{"compound": "hydroxylated α-Al2O3(0001), with 15.3 bridging OH per nm²", "system": "ordered monolayer of the aminosilane C15H36N2Si (O-H* + R-SiMe2(NMe2) → O-SiMe2R* + HNMe2, R = 11-aminoundecyl), 3.41 molecules per nm², 2 per cell", "method": "rev-vdW-DF2", "number of gauche defects in the chains [per cell]": 0, "mean count of surface attachment bonds [per molecule]": 1, "mean molecule–substrate silicon–oxygen bond distance [Å]": 1.67}
{"compound": "the transition state of the gas-phase oxidative addition Rh(CH2CHCH2)(CO)2 + PH3 → RhH(CH2CHCH2)(PH2)(CO)2", "system": "singlet path", "method": "ωB97X-D3(BJ)", "magnitude of the imaginary wavenumber [cm^-1]": 43, "Hirshfeld partial charge summed over the first reactant's atoms [e]": 0.04}
{"compound": "bare silicon (001) surface with a 2×1 reconstruction", "system": "band of the wag of NH2 bonded to Si (one mode per cell) at the reacting site after the step NH3(g) → NH2* + H* (at the two atoms of one dimer (bare Si and bare Si)), 2.4 nm² cell", "method": "GGA-PBEsol", "remark": "not checked against measurements; the product may have lower forms", "surface-normal component of the infrared intensity per cell [km/mol]": 0.0}
{"compound": "(101)-oriented alpha-cristobalite SiO2 with 4.9 Q3 Si-OH surface sites per nm²", "system": "gain peak (mostly the O-H stretch of weakly hydrogen-bonded OH bonded to Si) in the infrared difference spectrum (after less before, reacting groups only, field normal to the surface, 20 cm-1 line width) of the step Mo(CO)6 → Mo(CO)5* + CO, 1.6 nm² cell", "method": "r2SCAN+rVV10", "remark": "such values missed their lab check in r2SCAN+rVV10; the product may have lower forms", "harm. freq. [cm^-1]": 3807}